First-principles data

amorphous InGaZnO4, O atom (bonded to 3 In and 1 Zn; 3.39 Å from the defect) at interstitial H (charge -1; as H on metal; nearest metals Zn at 1.7 Å, In at 1.8 Å, Ga at 2.9 Å, Zn at 3.0 Å and In at 3.2 Å)
functional: HSE06 on r²SCAN geometries
remark: such values missed their lab check; a learned potential made the glass; usually not the lowest form at this charge; includes a lasting rearrangement of the glass; the sign means little, as η is near 1
¹⁷O C_Q: -1.82 MHz

a-SiO2 (4.1 OH/nm²), band of the bend of OH bonded to Si (mixed with the antisymmetric Si-O stretch of O bonded to two Si; the 2nd highest in wavenumber of 3 such; one mode per cell) at the reacting site before the step O-H* + O-SiMe2(NMe2)* → (O)2SiMe2* + HNMe2 (earlier: SiMe2(NMe2)2 binds at O-H and loses NMe2 as HNMe2), cell area 1.5 nm²
functional: PBEsol
remark: not checked against measurements; one small patch, and a learned potential made the glass
IR intensity per cell with the field normal to the surface: 53 km/mol

the reaction BH2F* → BHF* + H* on Rh(111)
functional: harmonic transition-state theory on RPBE//rev-vdW-DF2
remark: the path may rise further; only an estimate, as no saddle converged; further bonds break past the saddle
log10 k_fwd (s⁻¹) at 200 °C: 12.3
log10 k_fwd (s⁻¹) at 300 °C: 12.3
log10 k_fwd (s⁻¹) at 400 °C: 12.2
base-10 logarithm of the per-site reverse rate constant in s⁻¹ at 300 °C and unit coverages: 6.8
log10 of the reaction probability per incident gas molecule at 300 °C: -1.7

amorphous Al2O3 surface with an OH density of 7.2 nm⁻², 1,2-ethanedithiol adsorbed, 1.11 nm² supercell
functional: HSE06-D3(BJ)//r²SCAN+rVV10
remark: not checked against measurements; one patch of a glass that a learned potential made; the slab has a lower form
ΔE_ads for the molecularly adsorbed state (negative = stable): -1.11 eV

SiN adsorbed on Ru/Si-terminated CsCl-type RuSi(110)
functional: RPBE//rev-vdW-DF2
remark: the same calculation in rev-vdW-DF2 missed its lab check
ΔE_form with NH3, SiH4 and H2 gases as the energy reference: 0.82 eV

Ru(cymene)(tmm) adsorbed on Ru(0001) precovered with 10.1 H per nm², 1.59 nm² cell, cymene: p-cymene, tmm: trimethylenemethane
functional: rev-vdW-DF2
remark: this method missed its lab check on clean surfaces; the search may have missed a lower arrangement of the layer
adsorption energy E_ads (negative = bound): -1.22 eV
coverage-induced change in adsorption energy from the clean surface (positive if weaker): 0.57 eV

gas-phase dissociation As(NMe2)2 → As(NMe2) + NMe2
functional: ωB97M-V//ωB97X-D3(BJ)
remark: not checked against measurements; a ground state's spin is unsure
energy required to break the bond at T = 0 K: 2.34 eV

otherwise H-terminated Si(110), band of the Si-H stretch of SiH bonded to three Si (2 modes per cell) at the reacting site before the step Si2H5* → SiH* + SiH4(g) (at two bonded surface atoms (Si-Si2H5 and Si-H)), cell area 1.3 nm²
functional: PBEsol
remark: not checked against measurements
IR intensity per cell with the field normal to the surface: 12 km/mol

nitrogen incorporated in place of oxygen in an amorphous In-Zn-O network (In-to-Zn ratio of 1 to 5), site: O, original bonds: Zn 1.93/1.99/2.04/2.07 Å, Fermi level: CBM, reference states: ½N2 and ½O2
functional: HSE06
remark: a learned potential made the glass; not checked against measurements, and a related check on crystals missed; a single hole may be bound too weakly; one site in one model
E_form, charge state 0: 4.93 eV

aqueous cleavage of the Si-As bond of Si(OH)3-AsH2 (a cluster model of arsenic-doped silicon) by water, associative mechanism in pure water, 3 extra explicit H2O, alternative to the lowest-energy path found
functional: r²SCAN-D4/SMD//B3LYP-D4
remark: this method missed its lab check
free energy of activation ΔG_act (25 °C, max. rise from reactants or any prior minimum): 64.8 kJ mol⁻¹

polar orthorhombic (Pca21) ZrO2 with Al on 6.25% of the cation sites and compensating vacancies on 1.56% of the O sites, epitaxially strained to the (111) plane of the polar phase at +1% biaxial strain, in its own lowest-energy orientation, single Zr30Al2O63 SQS
functional: LDA
remark: not checked against measurements
energy referenced to the polar Pca21 film: 0.0 meV per formula unit

reaction of adsorbed NH3 with adsorbed F to form adsorbed NH2 and adsorbed HF on the Si-terminated (112) surface of MoSi2 in the tetragonal structure
functional: harmonic transition-state theory on RPBE//rev-vdW-DF2
remark: a lower minimum than the products' lies just after the saddle
base-10 logarithm of the per-site reverse rate constant in s⁻¹ at 300 °C and unit coverages: 11.7

an isolated pair of neutral Ne and Ru atoms, lowest electronic state found, relative to the separate atoms
functional: scalar-relativistic ωB97M-V
remark: not checked against measurements
pair potential V(r) at r = 3 Å: 0.044 eV

single Cu adatom on Cu(100) with a 3:1 Cu:Ge mixed surface layer
functional: transition-state theory on r²SCAN+rVV10
remark: not checked against measurements; the added element's arrangement is assumed; the prefactor is assumed, and may be tenfold off
exchange rate per path with a surface atom at 25 °C: 7.2e+06 s⁻¹
exchange rate per path with a surface atom at 100 °C: 1e+08 s⁻¹
exchange rate per path with a surface atom at 250 °C: 2.1e+09 s⁻¹
exchange rate per path with a surface atom at 400 °C: 1.2e+10 s⁻¹

product complex of the gas-phase reaction Si(CH3)2(N(CH3)2)2 + Si(NH2)4 → Si(CH3)2(NH2)(N(CH3)2) + Si(NH2)3(N(CH3)2), singlet; second reactant: a molecular model of an amino group; surface modeled: silicon nitride
functional: ωB97X-D3(BJ)
relative entropy at 298 K and 1 bar (vs. separated reactants): -165.5 J/(mol K)
Hirshfeld partial charge summed over the first reactant's atoms: 0.03 e

amorphous Si3N4 with F and NH surface densities of 4.3 and 4.3 nm⁻², respectively, etch step (*N)3SiF + H2O(g) → (*N)2SiF(OH) + *NH (H2O breaking the Si-N back bond), site: Si, initial bonds: F 1.58 Å, N 1.73 Å, N 1.77 Å, N 1.80 Å, bond broken: 1.80 Å, cell area: 1.16 nm²
functional: HSE06-D3(BJ)//r²SCAN+rVV10
remark: its edge-sharing tetrahedra may be unusually reactive; one patch of a glass that a learned potential made; one site of one small amorphous model; the surface is metastable, as it has a lower form
theoretical energy gap E_g of the thin slab with its surface states after reaction, before product desorption: 5.03 eV

monoclinic ZrO2 [P21/c], S on O's site, on the O site with 3 Zr neighbours at a mean 2.09 Å, net spin 0 μB at charge +2 and 1 μB at charge +1
functional: HISS
remark: it has rearranged away from the named sites; a lower electronic state was found; one charge is never the lowest (negative U); the host also self-traps holes; such barriers missed their lab check, and real ones can be far lower
classical h⁺ capture barrier (CCD curve crossing, q_initial = +1): 0.05 eV
ΔE_b for h⁺ capture (Marcus), initial charge state +1: 0.08 eV

beta-gallia, Cu_Ga defect, charge 0, spin 1, on the Ga site with 6 O at a mean 2.00 Å, about Cs symmetry, nucleus: O with 3 Ga at 1.87 to 2.08 Å and 1 Cu at 1.98 Å, 1.98 Å from the atom with the most spin
functional: HSE06
¹⁷O A-tensor eigenvalue of smallest magnitude: -13.2 MHz
principal component of A(¹⁷O) with the second-largest magnitude: -13.2 MHz
largest-magnitude principal value of the ¹⁷O hyperfine tensor: -52.5 MHz
core spin-polarisation contribution to A_iso(¹⁷O): 10.5 MHz

polar orthorhombic (Pca21) HfO2 with Sr on 9.38% of the cation sites and compensating vacancies on 4.69% of the O sites, stress-free, one quasi-random Hf29Sr3O61 cell, single domain, axis 1 the long one and 3 along the polarization as counted from fluorite
functional: r2SCAN
remark: not checked against measurements; the polar phase is strongly distorted; uncertain, as one strain is very soft
d31: 1.6 pm/V
d32: -1.8 pm/V
d15: 8.5 pm/V
d24: 11.7 pm/V

wurtzite Ga0.75Sc0.25N alloyed with Gd at 16.7% of the cation sites, σ = 0, Ga28Sc12Gd8N48 SQS (one configuration), lowest path found for P reversal of 48 f.u., no constraint on the path
functional: r²SCAN+rVV10
remark: 4f levels left out
volume per cation site (TS): 26.43 Å^3
c/a ratio at the saddle point: 1.527
theoretical energy gap (at the transition state): 2.27 eV

Al substituting for one Mo atom at a depth of 1.4 Å in Mo(100)
functional: BEEF-vdW on rescaled rev-vdW-DF2 geometries
remark: the same calculation in rev-vdW-DF2 missed its lab check on pure metals
energy to replace one molybdenum atom with aluminum using the elemental solids as reservoirs: 0.16 eV
ΔE_seg (this site minus the equivalent site at 4.6 Å depth): 0.32 eV

clean (-111) face of HfO2 in the monoclinic phase, surface O atom (bonded to 3 Hf, and to Hf of the adsorbate; 0.5 Å below the adsorbate-free surface's top heavy atom; one of 2 alike) beside the adsorbed product of the step Hf(NMe2)4 → Hf(NMe2)3* + NMe2*, adsorption density 0.76 nm⁻²
functional: r²SCAN ΔSCF on r²SCAN+rVV10 geometries
remark: its lab check passed, but had no case like this; the product may have lower forms
O 1s binding energy (referenced to the vacuum level of the adsorbate-free surface, calibrated to one measured line): 535.49 eV
O 1s BE shift from the substrate signal: 0.00 eV
initial-state part of BE(O 1s) − BE(substrate O 1s): 0.09 eV
screening component of the substrate-referenced oxygen 1s binding-energy shift: -0.09 eV

pseudomorphic Mo on Al(110), 1 monolayer
functional: r²SCAN+rVV10
Φ: 4.22 eV
min. distance, first deposited layer to substrate aluminum atoms: 2.56 Å
size of the outermost atomic layer's Hirshfeld spin moment, per atom: 1.23 μB
d-band center of the topmost atomic layer (E_F = 0): -0.12 eV

SrPd5 [P6/mmm], single-crystalline, (11-20) top surface, I ∥ [0001], specularity parameter p = 0 at all surfaces
functional: r²SCAN + a Boltzmann size-effect model
remark: not checked against measurements; its bulk resistivity comes from a calculation that missed its lab check
295 K resistivity of a square nanowire, 5 nm × 5 nm cross-section: 26.3 μΩ cm
295 K resistivity of a square nanowire, 10 nm × 10 nm cross-section: 21.9 μΩ cm
295 K resistivity of a square nanowire, 20 nm × 20 nm cross-section: 19.5 μΩ cm